Computed values

chalcopyrite CuInTe2, (110) surface, thickness t = 6.7 Å; DFT (PBEsol); VBM depth below vacuum 4.90 eV
2H-CuGaO2, (11-20) surface, thickness t = 7.4 Å; PBE+D3(BJ); VBM depth below vacuum 4.64 eV
CuPt-type InAlP2, (11-20) surface, thickness t = 6.1 Å; PBEsol+D3(BJ); VBM depth below vacuum 5.37 eV
orthorhombic SnHf3O8 (Immm), (001) surface, thickness t = 6.8 Å; DFT (PBEsol); VBM depth below vacuum 7.62 eV
orthorhombic BaS2 (Cmcm), (001) surface, thickness t = 9.0 Å; PBE+D3(BJ); VBM depth below vacuum 3.39 eV
Al2Se3 (Cc), (010) surface, 13.4 Å film; SCAN; VBM depth below vacuum 6.31 eV
rhombohedral In2AsSb (R3m), (11-20) surface, thickness t = 6.7 Å; PBE+D3(BJ); VBM depth below vacuum 4.66 eV
orthorhombic WMoSe4 (Pmma), atomically thin sheet, 1 ML; vdW-DF-cx; VBM depth below vacuum 5.33 eV